LAK with a full core hole on r2SCAN geometries predicts that an O atom (neighbours In at 2.02 Å (which has 5 O), In at 2.15 Å (6 O), In at 2.17 Å (5 O)) in In2O3 in the amorphous phase (defect-free, quenched sample 2, 1 eV broadening, energy scale calibrated to ZnO's measured peak) (remark: not checked against measurements; a learned potential made the glass) has a peak absorption cross section at the oxygen K edge (1st peak out of 3) of 1.02 Mb, an O K-edge XAS intensity at the top of peak 2 of 3 (as a cross section) of 0.51 Mb and a photoabsorption cross-section σ at the 3rd of 3 O K-edge peaks of 0.48 Mb.

HSE06 on r2SCAN geometries gives a Zn atom (bonded to 4 O; 2.54 Å from the defect) at interstitial H (charge -1; as a hydroxyl; nearest metals Zn at 2.2 Å, Ga at 2.3 Å, Zn at 2.5 Å, Zn at 2.6 Å and Zn at 2.7 Å) in amorphous Ga-Zn oxide (Ga:Zn = 1:5) (remark: such values missed their lab check; a learned potential made the glass; metals trap two of the electrons, and in HSE06 such forms are almost never as stable as charge +1; includes a lasting rearrangement of the glass) a C_Q (e²qQ/h) of ⁶⁷Zn of -30.9 MHz.

r2SCAN on r2SCAN+rVV10 geometries predicts that a surface Ru atom (bonded to H and 9 Ru; 1.2 Å below the adsorbate-free surface's top heavy atom) beside reacted Sn(NMe2)4 (split into C6H18N3Sn (on Ru) and C2H6N (on Ru)) on Ru(0001) slab with an ordered (2×2) overlayer of O adatoms in threefold hcp positions (¼ monolayer) (coverage 0.99 per nm²) (remark: other products may be lower) has an atoms-in-molecules (AIM) charge on Ru in the ground state of 0.01 e and a final-state partial charge on Ru from Bader analysis, including the charge of the core hole of -0.27 e.

r²SCAN gives an O atom (bonded to 2 In and 1 Ga; 2.40 Å from the defect) at interstitial H (charge -1; as H on metal; nearest metals Ga at 1.6 Å, Ga at 2.5 Å, In at 2.7 Å, Ga at 3.2 Å and Ga at 3.8 Å) in underdense amorphous InGaZnO4 of density 5.24 g/cm³ (remark: not checked against measurements; a learned potential made the glass; usually not the lowest form at this charge; without the cell's charged background, about 0.2 eV higher per unit of positive charge; with the core hole its sign may differ) an initial-state O 1s core-level shift (CLS) from the mean O binding energy in the defect-free film of -0.59 eV and a ΔEB(O 1s, initial state) with respect to the same site in the defect-free cell of -0.09 eV.

r2SCAN+rVV10//rev-vdW-DF2 gives MoOI3 on Si/Mo(110) at an Si precoverage of 14.3 atoms/nm² (1.12 nm² cell) (remark: the same calculation in rev-vdW-DF2 missed its lab check on clean surfaces; an adsorbed state may be short-lived) a coverage-induced change in adsorption energy from the clean surface (positive if weaker) of 4.02 eV.

RPBE on rescaled rev-vdW-DF2 geometries predicts that substitutional W at a site 1.2 Å below the Cu(110) surface (remark: the same calculation in rev-vdW-DF2 missed its lab check on pure metals) has a substitutional formation energy E_form (W supplied by solid tungsten, Cu removed to solid copper) of 2.14 eV and a segregation energy E_seg with respect to the same type of site at a depth of 3.7 Å (negative if this site is favoured) of 0.06 eV.

RPBE//r2SCAN+rVV10 predicts that the etch step (*Si)2(*SiH)SiF + H2O(g) → (*Si)(*SiH)SiF(OH) + *SiH (H2O breaking the Si-Si back bond) on (2×1) Si(100) with H on every dimer atom, one each (1.18 nm² cell) (remark: not checked against measurements) has an E_ads before reaction (negative = bound) of 0.06 eV and a reaction energy ΔEr from the isolated reactants to the product of 0.13 eV.

r2SCAN+rVV10 predicts that the band of the O-H stretch of OH bonded to Mo (one mode per cell) at the reacting site after the step O-MoCl4* + H2O + H2O → O-MoCl3(OH)* + HCl + H2O (earlier: MoCl5 binds at O-H and loses Cl as HCl) on α-cristobalite SiO2(101) with 4.9 single silanols per nm² (1.6 nm² cell) (remark: the product may have lower forms) has an average length of the stretching bonds of 0.970 Å and a bond-parallel Cartesian force constant k∥ between the two bonded atoms of 46.1 eV/Å².

optB88-vdW//r2SCAN+rVV10 predicts that HfCl4 adsorbed on θ-TaN(0001), with a full layer of NH in the places of the next N (0.89 nm² cell) (remark: not checked against measurements; its electronic state is in doubt) has an energy of molecular adsorption, with negative values meaning bound of -1.26 eV.

r2SCAN+rVV10 predicts that an inhibitor layer of 1,2,4-triazole (bound by triazole + OH* → C2H2N3* + H2O) on OH-terminated amorphous Al2O3 (7.2 OH nm⁻²) (1.11 nm² cell, 0.9 molecules per nm²) (remark: one patch of a glass that a learned potential made; sensitive to the site; some protons have moved; the slab has a lower form) has an energy of the highest occupied electronic state of the slab with respect to the vacuum level of -6.55 eV and a lowest unoccupied state of the slab, referenced to vacuum of -1.92 eV.

HSE06 on r2SCAN geometries predicts that the inclusion of four cubically stacked layers on (0001) in AlN (P63mc) (both faces together) has a change in electron potential energy across the fault in the direction of the cation face of -1.141 eV.

r2SCAN + a Boltzmann size-effect model predicts that hexagonal BaAg5 (P6/mmm, #191) ((10-10) top surface, current along [0001], single crystal with fully diffuse surfaces) (remark: not checked against measurements; its bulk resistivity comes from a calculation that missed its lab check) has a 295 K resistivity of a square nanowire, 5 nm × 5 nm cross-section of 24.7 μΩ·cm, a 295 K resistivity of a square nanowire, 10 nm × 10 nm cross-section of 18.2 μΩ·cm and a 295 K resistivity of a square nanowire, 20 nm × 20 nm cross-section of 15.2 μΩ·cm.

HSE06-D3(BJ)//r2SCAN+rVV10 gives the reaction [C6H13S]* + Hf(NMe2)4 → NMe2* + [C6H13S]Hf(NMe2)3 (Hf(NMe2)4 = tetrakis(dimethylamido)hafnium) at a full inhibitor layer of hexanethiol (bound by HexSH + OH* → C6H13S* + H2O; 4.2 per nm²) on amorphous HfO2 with 6.7 OH per nm² (1.19 nm² cell) (remark: not checked against measurements; from a constrained structure, not a true saddle; one patch of a glass that a learned potential made; the constraint may raise the top; the products lie above the transition state) a transition-state energy relative to the separated reactants of 1.39 eV.

ωB97M-V/C-PCM//B3LYP-D4 gives the aqueous cleavage of the Si-H bond of Si(OSiH3)(SiH3)2-H (a cluster model of silicon's native oxide) by F⁻ (3 further explicit waters, etchant at 1 mol/L, associative path) (remark: this method missed its lab check; the change with temperature is unreliable) a decadic logarithm of the Eyring–Polanyi rate per bond in s⁻¹ at 80 °C with etchant at 1 mol dm⁻³ of -2.0.

HSE06 on r2SCAN geometries gives an O atom (bonded to 3 Ga; 3.59 Å from the defect) at an O vacancy holding two H (charge 0; as two H on metals; the missing O was bonded to 1 In, 1 Ga and 2 Zn; nearest metals Zn at 1.7 Å, Ga at 1.9 Å, Zn at 2.3 Å, In at 2.4 Å and Zn at 3.5 Å) in amorphous InGaZnO_x (In/Ga/Zn molar ratio 1/3/2) (remark: such values missed their lab check; a learned potential made the glass) a ¹⁷O C_Q of 5.57 MHz.

rev-vdW-DF2 predicts that SiH adlayer on Si-terminated MnP-type RhSi(011) (b < a < c) (1.58 nm² cell) (remark: not checked against measurements; at best metastable in rev-vdW-DF2) has an E_f per adsorbate at 13.9 nm⁻² (average, referenced to SiH4(g) and H2(g)) of -0.29 eV.

LAK on r2SCAN geometries predicts that In-doped SiGe (F-43m, 3.7×10²⁰ cm⁻³, 1.56% of Ge sites substituted) (ordered alloy, periodic array of neutral dopants, at the undoped r2SCAN lattice, no spin-orbit coupling) (remark: not checked against measurements) has a CBM-referenced L-valley energy of the dopant-free host of 0.451 eV and a change from undoped to doped in the band-edge-referenced energy of the L conduction valley of -0.004 eV.

B2GP-PLYP-D3(BJ)//ωB97X-D3(BJ) predicts that the gas-phase dissociative ionization e⁻ + SiMe3(OtBu) → SiMe2(OtBu)⁺ + CH3 + 2 e⁻ (remark: not checked against measurements) has a thermochemical onset at 0 K of 9.53 eV.

r2SCAN+rVV10 predicts that initially bare Ge(100), with buckled dimers (p(2×2)), after adsorbing 6.3 HCl per nm² (1.28 nm² cell) (remark: a rebuilt layer, which a real surface needn't reach) has a mean Bader charge before the modification (lifted surface Ge bonded to 2 Cl and 1 H of the added atoms) of 0.10 e, a mean Bader charge after the modification (lifted surface Ge bonded to 2 Cl and 1 H of the added atoms) of 1.30 e, a mean length of the intact back bonds to Ge before the modification (lifted surface Ge bonded to 2 Cl and 1 H of the added atoms) of 2.532 Å and a mean length of the intact back bonds to Ge after the modification (lifted surface Ge bonded to 2 Cl and 1 H of the added atoms) of 2.464 Å.

ωB97M(2)//PBE0-D3(BJ) gives the gas-phase reaction Hf(NMe2)3(OMe) → Hf(NMe2)2(OMe) + NMe2 (remark: not checked against measurements) a bond-breaking enthalpy at 298 K of 393.4 kJ/mol.

r2SCAN+rVV10 gives wurtzite Zn0.67Mg0.33O with 4.17% Na on the cation sublattice compensated by V_O on 2.08% of O sites (stress-free, one quasi-random Zn30Mg16Na2O47 cell, single domain) (remark: this method missed its lab check) a d33 piezoelectric coefficient of 18.8 pm/V, a d31 piezoelectric coefficient of -8.2 pm/V, a d15 piezoelectric coefficient of -11.4 pm/V and an effective piezoelectric coefficient d33,f of a clamped film along c of 9.14 pm/V.

GGA-PBEsol predicts that CaTiO3 perovskite ((001) film at -1% biaxial strain, space group Pm, pseudocubic axes a ≤ b) (remark: the same calculation in PBEsol on the r2SCAN+rVV10 structure missed its lab check) has an optical dielectric constant ε_opt (E ∥ a) of 6.24, a relative permittivity at optical frequencies for E ∥ b of 6.23 and a high-frequency relative permittivity parallel to the c axis of 6.05.

ωB97M-V//ωB97X-D3(BJ) predicts that the gas-phase dissociation Nb(O)Me2⁻ → NbMe2⁻ + O (remark: not checked against measurements; a ground state's spin is unsure) has a 0 K dissociation energy of 8.12 eV.

B2GP-PLYP-D3(BJ)//ωB97X-D3(BJ) gives the gas-phase ion-pair formation e⁻ + CHClI2 → CHI2⁺ + Cl⁻ + e⁻ (remark: not checked against measurements) a thermochemical onset at 0 K of 7.23 eV.

r2SCAN with spin–orbit coupling predicts that breithauptite (NiSb) (remark: not checked against measurements) has a product of bulk resistivity and electron mean free path for current along a, with constant mean free path of 10.0 ×10⁻¹⁶ Ω m², a ρ₀λ product along c (constant mean free path approximation) of 10.6 ×10⁻¹⁶ Ω m² and a product of bulk resistivity and electron mean free path, averaged over current directions, with constant mean free path of 10.2 ×10⁻¹⁶ Ω m².

r²SCAN predicts that a substitutional molybdenum impurity at the aluminum site (MoAl) in tetragonal TiAlN2 (I4_1/amd, #141) (an ordered alloy) (remark: not checked against measurements) has a solution energy of Mo relative to bulk Mo and bulk Al of 1.18 eV.

ωB97M-V//ωB97X-D3(BJ) predicts that the gas-phase abstraction GeCl4 + H → GeCl3 + HCl has a ΔrH(298 K) of -50.4 kJ/mol, a ΔG_rxn (100 °C, 1 bar) of -72.7 kJ/mol, a ΔG_rxn (200 °C, 1 bar) of -78.4 kJ/mol, a ΔG_rxn (300 °C, 1 bar) of -83.7 kJ/mol and a ΔG_rxn (400 °C, 1 bar) of -88.9 kJ/mol.

HSE06 ΔSCF on r2SCAN geometries gives As on O's site in wurtzite ZnO (P63mc) (charge -1, atom: As with 4 Zn at 2.28 to 2.29 Å, part of the defect) (remark: such values missed their lab check) an As 3d core-level shift with respect to As_Zn in the +3 charge state of -8.03 eV.

HSE06//r2SCAN+rVV10 predicts that the hydroxylated MgO(111) surface (13.1 bridging OH per nm²) after substitution of 3.3 OH per nm² with Cl (0.92 nm² cell) has an energy of the highest occupied electronic state in the slab's upper half, with the vacuum level at zero of -6.79 eV.

PBE0-D3(BJ)/SMD//B3LYP-D4 gives the aqueous cleavage of the Si-O bond of Si(CH2SiH3)(OH)2-OSiH3 (a cluster model of a low-k film or a silane's monolayer) by H3PO4 (3 further explicit waters, etchant at 1 mol/L, an alternative to the lowest path found, associative path) (remark: this method missed its lab check) a Gibbs free energy barrier at 25 °C (largest rise from the reactants or any preceding minimum) of 78.2 kJ/mol.

HSE predicts that Gd,Ce-codoped polar orthorhombic (Pca2_1) Hf0.5Zr0.5O2 with Gd on 12.5% and Ce on 6.25% of the cation sites and compensating vacancies on 3.12% of the O sites (stress-free, one quasi-random Hf13Zr13Gd4Ce2O62 cell) (remark: the polar phase is strongly distorted; a more distorted form of the stress-free polar phase is lower; linear only in small fields) has a ⟨ε^S⟩, static relative permittivity of 32.4, a static k value along the long a-axis at fixed strain of 23.3, a static dielectric constant along b at fixed strain of 30.1 and a static dielectric constant parallel to the polarization axis c at constant strain of 43.6.

optB88-vdW//rev-vdW-DF2 predicts that CH3NC(CH3)NCH2 surface species on a RuAl(100) slab with aluminum termination (remark: the same calculation in rev-vdW-DF2 missed its lab check on binding energies) has a harmonic-oscillator adsorption free energy at 10 Pa, 200 °C of -2.00 eV, a harmonic-oscillator adsorption free energy at 10 Pa, 300 °C of -1.69 eV and a harmonic-oscillator adsorption free energy at 10 Pa, 400 °C of -1.38 eV.